A two-dimensional (2D) nanosheet of trigonal HSi (space group P-3m1) (2 layers thick) was studied in HSE06@PBE, where its ionization potential equals 5.5 eV.

A thin film exposing the (110) face of cadmium(II) telluride (~12 Å thick, outermost Te replaced by S) was studied in DFT (PBEsol), where its ionization potential equals 5.4 eV.

Within LAK, a two-dimensional (2D) nanosheet of hafnium tin sulfide (Hf2SnS6) is found to have an ionization potential of 7.1 eV.

Within hybrid DFT (HSE06), a sheet of WSSe is found to have an ionization potential of 5.8 eV.